adlayer of MoCp on Mo(321), in-plane cell area 1.67 nm²; r²SCAN+rVV10//rev-vdW-DF2 (remark: not checked against measurements; at best metastable in rev-vdW-DF2); E_form per adsorbate (mean, 3.0 nm⁻², reference states Mo(s), CH₄(g), H₂(g)) 4.38 eV
an adlayer of CH3C on Al/Ir-terminated IrAl(110), 1.02 nm² cell; r²SCAN+rVV10//rev-vdW-DF2 (remark: not checked against measurements; lies above a mixture of thinner and denser layers in rev-vdW-DF2); average formation energy per adsorbate at a coverage of 8.8 nm⁻², relative to gas-phase CH₄ and H₂ 2.60 eV
atomic F adsorbed on Si-terminated IrSi(011) (axes b < a < c), in-plane cell area 1.57 nm²; RPBE//rev-vdW-DF2 (remark: not checked against measurements); ΔE_f per adsorbate at 0.6 nm^-2 vs. F₂(g), mean -4.12 eV; ΔE_f per adsorbate at 2.5 nm^-2 vs. F₂(g), mean -4.11 eV; ΔE_f per adsorbate at 5.1 nm^-2 vs. F₂(g), mean -4.05 eV
CN overlayer on tetragonal MoSi₂(110) (mixed Mo/Si termination), in-plane cell area 1.25 nm²; rev-vdW-DF2 (remark: not checked against measurements); mean formation energy per adsorbate at 0.8 per nm², referenced to CH₄(g), NH₃(g) and H₂(g) 2.15 eV; mean formation energy per adsorbate at 2.4 per nm², referenced to CH₄(g), NH₃(g) and H₂(g) 2.38 eV; mean formation energy per adsorbate at 5.6 per nm², referenced to CH₄(g), NH₃(g) and H₂(g) 2.51 eV; mean formation energy per adsorbate at 6.4 per nm², referenced to CH₄(g), NH₃(g) and H₂(g) 2.54 eV